Simulation summary

the reaction AlH(dmap)* → Al(dmap)* + H* on Al-terminated NiAl(100) (dmap: 1-dimethylamino-2-propoxide) was studied in RPBE//rev-vdW-DF2 (remark: this method puts whole depositions too far uphill), where its energy of reaction with all species adsorbed separately equals -0.11 eV. Within r²SCAN+rVV10//rev-vdW-DF2, HCOOH* to HCO* + OH* conversion on a chd-precovered Ru(101̄5) surface (1.2 chd per nm²) (1.69 nm² cell, chd: 1,3-cyclohexadiene) (remark: not checked against measurements) is found to have an energy of reaction with all species adsorbed separately of -0.96 eV. Within optB88-vdW//rev-vdW-DF2, the reaction Al(N(CH3)2)Cl* → AlCl* + N(CH3)2* on Al/Cu-terminated η2-CuAl(001) (axes b < c < a) (remark: this method puts whole depositions too far uphill) is found to have an energy of reaction with all species adsorbed separately of 0.57 eV. CH₂OH(ads) → CHOH(ads) + H(ads) on HfN(100) with mixed Hf/N termination was studied in rev-vdW-DF2 (remark: not checked against measurements), where its energy of reaction with all species adsorbed separately equals 1.10 eV. Within HSE06-D3(BJ)//r²SCAN+rVV10, the reaction O-H* + O-SiHMe2* → (O)2SiMe2* + H2 (later ligand exchange; following O-H* + SiH2Me2 → O-SiHMe2* + H2; the grafted Si is bonded to one O of the surface) on a-SiO₂ with 4.1 OH/nm² (1.45 nm² simulation cell) (remark: not checked against measurements; one patch of a glass that a learned potential made) is found to have an overall reaction energy, products separated of -0.46 eV, a reaction energy with products still adsorbed of -0.53 eV and an E_des (product) of 0.07 eV. Within optB88-vdW//rev-vdW-DF2, the step in which adsorbed CHCHCHCHCH and adsorbed O react to give adsorbed CHCHCHCHC and adsorbed OH on Pt(111) (remark: not checked against measurements) is found to have an energy of reaction with all species adsorbed separately of -0.03 eV. The reaction O-H* + SiCl4 → O-SiCl3* + HCl (first ligand exchange) on hydroxylated monoclinic HfO2(-111), with 2.3 terminal OH, 2.3 bridging OH and 2.3 H2O per nm² (1.31 nm² cell) was studied in HSE06-D3(BJ)//r²SCAN+rVV10 (remark: not checked against measurements), where its net energy change from isolated reactants to isolated products at the most favorable site examined equals -0.97 eV. Within r²SCAN+rVV10, the ligand transfer O* + MoF6 → O-MoF5* + F*, which hands F to a top Al atom (originally bonded to 3 O) on uncovered amorphous Al₂O₃ surface (in-plane supercell area: 1.11 nm2) (remark: not checked against measurements; a halogen has also taken the site of a surface O; one patch of a glass that a learned potential made) is found to have a ΔE_rxn (separated reactants → product, most favourable site found) of -2.72 eV.